With DFT-HSE06, we obtain for Au2AlTe3 (Cc) a computed band gap of 0.00 eV.
With DFT-r2SCAN, we obtain for Ca2(CO3)F2 (Pbcn) an electron effective mass of 4.10 electron masses.
With DFT-r2SCAN, we obtain for CaY2Zn2 (Cmcm) a reflectance (450 nm) of 53 %, a reflectance (550 nm) of 50 %, a reflectance (633 nm) of 52 % and a reflectance (650 nm) of 53 %.
Calculations on LiZrIrSn (F-43m) with r2SCAN shifted to the HSE06 gap yield a refractive index at long wavelengths of 3.81, an electronic permittivity of 14.5, a refractive index at 589 nm of 4.48, an onset of direct absorption at 1 per μm of 2.63 eV, a computed onset above band gap of 0.45 eV and an onset of direct absorption at 10 per μm of 2.71 eV.
Calculations on Li3YU2Te6 (C2/m) with r2SCAN+rVV10 yield an electron effective mass of 0.38 electron masses.
Calculations on Mg2Co3Sb (R-3m) with DFT-r2SCAN yield a states at Fermi level with spin-orbit coupling of 0.43 per eV per atom.
Calculations on Cs2Cd2Te2S (C2/m) with r2SCAN+rVV10 yield a field gradient Vzz (Cs) of 6.30 ×10²¹ V/m², a field gradient's asymmetry (Cs) of 0.27, a quadrupole coupling size (Cs) of 0.522 MHz, a highest NQR line (Cs) of 0.111 MHz, a field gradient Vzz (Cd) of -4.64 ×10²¹ V/m² and a field gradient's asymmetry (Cd) of 0.76.
Calculations on KFeAlF6 (C2/c) with r2SCAN+U yield a magnetic moment of 0.44 μB per atom.
Calculations on YPdAu2 (Pmmn) with DFT-r2SCAN yield a computed band gap of 0.00 eV.
With DFT-r2SCAN, we obtain for BaRhZnGa2 (P4/mmm) a volume of 22.6 Å³ per atom.
With DFT-r2SCAN, we obtain for Ti2V3Cr (R-3m) a mean Bader charge (Ti) of 1.11 e, a mean Bader charge (V) of -0.35 e and a mean Bader charge (Cr) of -1.16 e.
With r2SCAN+U, we obtain for LiCeF4 (I41/a) a magnetic moment of 0.17 μB per atom.
With r2SCAN shifted to the HSE06 gap, we obtain for ZrO(SeO4) (C2/c) an onset of direct absorption at 1 per μm of 5.12 eV, a computed onset above band gap of 0.62 eV, an onset of direct absorption at 10 per μm of 5.79 eV, a direct absorption at 589 nm of 0.00 per μm and an efficiency of an ideal solar cell 0.5 μm thick by direct absorption of 0.0 %.
With DFT-r2SCAN, we obtain for Y3NiAg2In3 (P-62m) a resistivity times mean free path along worst axis of 32.3 ×10⁻¹⁶ Ω m².
With r2SCAN+rVV10, we obtain for Y6CuSb2 (P-62m) an electrons per atom (filled shells, Sb 5p) of 3.8 and a band centre from the Fermi level (filled shells, Sb 5p) of -3.23 eV.
With DFT-r2SCAN, we obtain for LaSc2Pd9 (P4/mmm) an interband ε2 (3 eV) of 16 and an interband ε2 (5 eV) of 9.0.
With DFT-HSE06, we obtain for Ba2InSnO6 (Fm-3m) a sizes of the largest moments within atomic spheres (O) of 0.18 μB.
With DFT-r2SCAN, we obtain for Sc4PdAg (F-43m) a volume of 20.9 Å³ per atom.
With r2SCAN+rVV10, we obtain for La2Ge2Se (R-3m) a states at the Fermi level per eV per atom of its element (La 5d) of 0.50, a states at the Fermi level per eV per atom of its element (La 4f) of 0.12, a states at the Fermi level per eV per atom of its element (Ge 4s) of 0.037, a states at the Fermi level per eV per atom of its element (Ge 4p) of 0.23 and a states at the Fermi level per eV per atom of its element (Se 4p) of 0.058.
With DFT-r2SCAN, we obtain for Rh2IrCu (P4/mmm) a computed band gap of 0.00 eV.
With DFT-r2SCAN, we obtain for Co3Ir2 (C2/m) a resistivity times mean free path along worst axis of 8.05 ×10⁻¹⁶ Ω m² and a spin polarisation of current of -17 %.
With DFT-r2SCAN, we obtain for Ba2HfNbN4 (P4mm) a states at the Fermi level per eV per atom of its element (Ba 5d) of 1.09, a states at the Fermi level per eV per atom of its element (Hf 5d) of 0.29, a states at the Fermi level per eV per atom of its element (Nb 4d) of 0.90 and a states at the Fermi level per eV per atom of its element (N 2p) of 0.082.
Calculations on breithauptite (NiSb) (P63/mmc) with DFT-r2SCAN yield an electrons per atom (filled shells, Ni 3d) of 8.9, a band centre from the Fermi level (filled shells, Ni 3d) of -2.30 eV, an electrons per atom (filled shells, Sb 5s) of 1.7, a band centre from the Fermi level (filled shells, Sb 5s) of -10.01 eV, an electrons per atom (filled shells, Sb 5p) of 3.5 and a band centre from the Fermi level (filled shells, Sb 5p) of -4.09 eV.
With r2SCAN+rVV10, we obtain for YSI (Pmmn) a nearest neighbours (Y–S) of 2.71 Å and a nearest neighbours (Y–I) of 3.03 Å.